Simulation summary

TiMnS4 (C2/m) by PBEsol+DMFT → theoretical band gap 0.00 eV
Na3LaCl6 (11-20) (R-3, rhombohedral), slab thickness = 10.5 Å by HSE → E_vac − E_VBM 7.88 eV
Y3Sc2GaN6 (Cm, monoclinic), neutral gallium on the scandium site (Ga_Sc) (site 1 of 2), pure-element reservoirs, 36-atom supercell by r²SCAN → E_form 4.41 eV
Pt8PdCu2 (P-1, triclinic), neutral interstitial boron (B_i), pure-element reservoirs, 33-atom supercell by GGA-PBEsol → E_form -0.27 eV
BiNO4 (Aem2), sheet, 1 layer by HISS+SOC → theoretical band gap 4.29 eV
cubic titanium trialuminide by PET-OMAD-S (machine-learned potential) → V/N 15.4 Å³ per atom
cesium magnesium tribromide (P63/mmc, hexagonal) by PBEsol+D3(BJ) → theoretical direct gap E_g,dir 4.261 eV
Nb3WMo2 (001) (Imma, orthorhombic), slab thickness = 6.8 Å by HSE (remark: doubtful: it includes the strain energy of another functional's geometry) → E_surf 3.10 J m⁻²
dititanium carbide (I41/amd, tetragonal) by r²SCAN → DOS near E_F (about ±0.4 eV) 0.482 states/eV per atom
ZrCoNiZn (F-43m, cubic) by GGA-PBEsol (remark: without LO-TO splitting) → highest-frequency Γ mode without LO–TO splitting 233 cm⁻¹
Co5GeSi4 (P4/m), (110) surface, 9.1 Å film by HSE (remark: doubtful: it includes the strain energy of another functional's geometry) → E_surf 1.21 J m⁻²
OsOCl2 (Immm, orthorhombic), isolated sheet, 1-layer by r²SCAN → DOS near E_F (about ±0.2 eV) 0.215 states/eV per atom
RhSn (P63/mmc), (10-10) surface, 10.1 Å film by HSE (remark: doubtful) → electron work function 4.17 eV
ordered LaAs0.2P0.6Sb0.2 (Cm, monoclinic) by r²SCAN (remark: doubtful: it includes the strain energy of another functional's geometry) → energy of mixing ΔE_mix (reference states: La5P4Sb and La5As4Sb, both in space group C2/m) 1.905 meV/atom
Rb4IBr3F4 (Amm2, orthorhombic) by HSE → V/N 28.6 Å³ per atom
CoPt3 (11-20) (R-3m, rhombohedral), slab thickness = 6.8 Å by optB88-vdW → electron work function 4.95 eV